Calculated properties

At the HSE06 level, ZnTe [F-43m] shows a smallest HSE06 direct gap between the first and second conduction bands near the band edge (up to 5 eV) of 2.98 eV.

According to HSE06, stannite Cu2MgSnS4 has a smallest HSE06 direct gap between the first and second conduction bands near the band edge (up to 5 eV) of 1.45 eV.

According to HSE06, Ga2 Ge1 Se1 [I-42d, tetragonal] has a smallest HSE06 direct gap between the first and second conduction bands near the band edge (up to 5 eV) of 0.72 eV.

At the HSE06 level, In7 Te10 [R32, rhombohedral] shows a smallest HSE06 direct gap between the first and second conduction bands near the band edge (up to 5 eV) of 0.05 eV.

According to HSE06, Be1 Cl4 Tl2 [P21/m, monoclinic] has a smallest HSE06 direct gap between the first and second conduction bands near the band edge (up to 5 eV) of 0.13 eV.

At the HSE06 level, Tb2SnS5 [Pbam] (remark: without spin-orbit coupling) shows a smallest HSE06 direct gap between the first and second conduction bands near the band edge (up to 5 eV) of 1.13 eV.

At the HSE06 level, K2 S4 Zn3 [Ibam, orthorhombic] shows a smallest HSE06 direct gap between the first and second conduction bands near the band edge (up to 5 eV) of 0.85 eV.

At the HSE06 level, As2 Ba2 Ge1 [P21/c, monoclinic] shows a smallest HSE06 direct gap between the first and second conduction bands near the band edge (up to 5 eV) of 0.16 eV.

At the HSE06 level, Cu2ZnSiSe2S2 [C2] shows a smallest HSE06 direct gap between the first and second conduction bands near the band edge (up to 5 eV) of 0.59 eV.

At the HSE06 level, In3 O7 V1 [Cmcm, orthorhombic] shows a smallest HSE06 direct gap between the first and second conduction bands near the band edge (up to 5 eV) of 0.10 eV and a HSE06 density-of-states mass max(m_de, m_dh) of 2.32 m₀.

According to HSE06, Ag1 Ga1 S3 Zn1 [Cm, monoclinic] has a smallest HSE06 direct gap between the first and second conduction bands near the band edge (up to 5 eV) of 1.67 eV.

According to HSE06, Se1 Si1 [Cmc21, orthorhombic] has a smallest HSE06 direct gap between the first and second conduction bands near the band edge (up to 5 eV) of 1.16 eV.

At the HSE06 level, Cl7 F3 Sb2 [C2, monoclinic] shows a smallest HSE06 direct gap between the first and second conduction bands near the band edge (up to 5 eV) of 0.75 eV and a limited electron density-of-states effective mass (HSE06) of 0.797 m₀.

At the HSE06 level, Cl6 Ta1 Tl1 [C2/c, monoclinic] shows a smallest HSE06 direct gap between the first and second conduction bands near the band edge (up to 5 eV) of 0.13 eV.

At the HSE06 level, Ge1 In2 Te1 [I-42d, tetragonal] shows a smallest HSE06 direct gap between the first and second conduction bands near the band edge (up to 5 eV) of 1.31 eV.

According to HSE06, As1 N1 Th1 Zn1 [P4/nmm, tetragonal] has a smallest HSE06 direct gap between the first and second conduction bands near the band edge (up to 5 eV) of 0.36 eV.

At the HSE06 level, Al3 Cu1 Sb2 Te2 [P-4m2, tetragonal] shows a smallest HSE06 direct gap between the first and second conduction bands near the band edge (up to 5 eV) of 0.05 eV.

According to HSE06, Ba3 La4 O9 [R3, rhombohedral] (carriers: electrons) has a smallest HSE06 direct gap between the first and second conduction bands near the band edge (up to 5 eV) of 1.06 eV.

At the HSE06 level, Ba1 Cu1 La1 Te3 [Pnma, orthorhombic] shows a smallest HSE06 direct gap between the first and second conduction bands near the band edge (up to 5 eV) of 0.37 eV and a HSE06 density-of-states mass max(m_de, m_dh) of 0.669 m₀.

At the HSE06 level, Ag2 B1 In1 Se4 [I-4, tetragonal] shows a smallest HSE06 direct gap between the first and second conduction bands near the band edge (up to 5 eV) of 1.55 eV.

According to HSE06, Sb1 Si1 Te3 [R-3, rhombohedral] has a smallest HSE06 direct gap between the first and second conduction bands near the band edge (up to 5 eV) of 0.65 eV.

According to HSE06, InGeSe [R-3m] has a smallest HSE06 direct gap between the first and second conduction bands near the band edge (up to 5 eV) of 0.87 eV.

At the HSE06 level, As2 Se6 Sn1 Tl2 [P-3, trigonal] shows a smallest HSE06 direct gap between the first and second conduction bands near the band edge (up to 5 eV) of 1.15 eV and a HSE06 max(⟨m_e*⟩, ⟨m_h*⟩) of 0.747 m₀.

According to HSE06, Br3 In1 Sn1 [R3c, rhombohedral] has a smallest HSE06 direct gap between the first and second conduction bands near the band edge (up to 5 eV) of 0.27 eV.

According to HSE06, Cu1 K2 S4 V1 [Fddd, orthorhombic] has a smallest HSE06 direct gap between the first and second conduction bands near the band edge (up to 5 eV) of 0.00 eV and a HSE06 max(⟨m_e*⟩, ⟨m_h*⟩) of 3.14 m₀.

According to HSE06, BiRuO5 [P1] (remark: without spin-orbit coupling) has a smallest HSE06 direct gap between the first and second conduction bands near the band edge (up to 5 eV) of 0.20 eV and a HSE06 electron effective mass averaged in the layer plane of 1.31 m₀.

At the HSE06 level, Ag2CdSiTe4 [I-42m] shows a smallest HSE06 direct gap between the first and second conduction bands near the band edge (up to 5 eV) of 1.16 eV.

According to HSE06, Bi1 Cs5 O1 [Immm, orthorhombic] has a smallest HSE06 direct gap between the first and second conduction bands near the band edge (up to 5 eV) of 1.30 eV.

At the HSE06 level, FeSi-type RuSi shows a smallest HSE06 direct gap between the first and second conduction bands near the band edge (up to 5 eV) of 0.05 eV.

At the HSE06 level, MgBeSn2P4 [I-4] shows a smallest HSE06 direct gap between the first and second conduction bands near the band edge (up to 5 eV) of 0.04 eV.

At the HSE06 level, P2 S6 Sn1 [R3, rhombohedral] (carriers: electrons) shows a smallest HSE06 direct gap between the first and second conduction bands near the band edge (up to 5 eV) of 1.49 eV.

According to HSE06, In2 S7 Sn3 [P21/m, monoclinic] has a smallest HSE06 direct gap between the first and second conduction bands near the band edge (up to 5 eV) of 0.00 eV.